V_O filled by one H in low-density amorphous InGaZnO4 (mass density 5.24 g/cm³), average of 3 sites, each surrounded by 2 Ga + 1 Zn
functional: HSE06
remark: a learned potential made the glass; not checked against measurements
energy of reaction per H for incorporation of H from H2 gas into the vacancy, q = 0 before and +1 after filling, E_F at CBM (negative = exothermic): -0.24 eV
energy of reaction per H for incorporation of H from H2 gas into the vacancy, q = +2 before and +1 after filling, E_F at CBM (negative = exothermic): -0.80 eV